DFT results

## orthorhombic MgZn2Te3 (magnesium zinc telluride) (Pmn2_1)
PET-MAD-S 1.6 (machine-learned potential) results
volume: 30 Å³/atom

## orthorhombic Lu-Ti-Al-Ga compound LuTi2Al2Ga2 (Imm2)
OFR2 results
formation energy: -0.5 eV/atom

## trigonal Sr3Ti2PbO9 (strontium titanium lead oxide) (P-3m1)
MACE-MPA-0 (machine-learned potential) results
formation energy: -2.8 eV/atom

## tetragonal Mn-In-Sn compound MnInSn (I4mm)
LDA results
net magnetic moment: 1.1 μB/atom

## rhombohedral BaCaBiSbO6 (R3)
SOGGA11 results
mean electronic relative permittivity: 4.971
long-wavelength refractive index (mean over directions): 2.230
birefringence (extraordinary less ordinary index): -0.097

## rhombohedral Zr3S2Se4 (R3), +1% axial strain in the [0001] direction
rVV10 results
lowest optical phonon at the zone centre (negative if imaginary): 59.18 cm⁻¹

## BaPd2Sb (R-3m)
PBEsol results
resistivity times mean free path, ρλ (mean over directions): 16.86 10⁻¹⁶ Ω m²
resistivity times mean free path, ρλ (in the basal plane): 11.47 10⁻¹⁶ Ω m²
resistivity times mean free path, ρλ (along c): 284.8 10⁻¹⁶ Ω m²
Poisson's ratio (Hill average): 0.327
longitudinal speed of sound in a polycrystal: 3.472 km/s
transverse speed of sound in a polycrystal: 1.761 km/s

## monoclinic MnC2N2SeS (Cm)
vdW-DF2 results
remark: not the ground state
net magnetic moment: 0.7 μB/atom